Crystal & Symmetry & Functional & Result \\
\hline
FeKPO$_{4}$ & P2$_{1}$/c & r2SCAN+U & energy separation to the next valence band of the same spin 0.00 eV; absolute VBM↑–VBM↓ separation 0.20 eV \\
Ce6MnSi2S14 & P3 & DFT-r2SCAN & energy separation to the next valence band of the same spin 0.00 eV; absolute VBM↑–VBM↓ separation 1.30 eV \\
AlCoMg$_{14}$O$_{16}$ & P4/mmm & r2SCAN+U & energy separation to the next valence band of the same spin 0.00 eV \\
SrEuO$_{2}$H$_{2}$I$_{2}$ & Cm & DFT-r2SCAN & energy separation to the next valence band of the same spin 0.00 eV \\
MgPuN2 & C2/m & DFT-r2SCAN & energy separation to the next valence band of the same spin 0.05 eV \\
MoOBr3 & P21/c & r2SCAN+U+rVV10 & energy separation to the next valence band of the same spin 0.00 eV \\
V$_{2}$Ba$_{2}$OSe$_{2}$F$_{2}$ & I4/mmm & DFT-r2SCAN & energy separation to the next valence band of the same spin 0.16 eV \\
U$_{2}$CeK$_{3}$O$_{9}$ & P3m1 & r2SCAN+U & energy separation to the next valence band of the same spin 1.10 eV; absolute VBM↑–VBM↓ separation 1.05 eV \\
FeAgCsCl$_{6}$ & C2 & r2SCAN+U+rVV10 & energy separation to the next valence band of the same spin 0.26 eV \\
KAgScCl6 & C2 & r2SCAN+rVV10 & energy separation to the next valence band of the same spin 0.20 eV \\
Be3Mn4Si3O12Se & P-43n & r2SCAN+U & energy separation to the next valence band of the same spin 0.00 eV \\
ZnNiGe2O6 & P21/c & r2SCAN+U & energy separation to the next valence band of the same spin 0.07 eV \\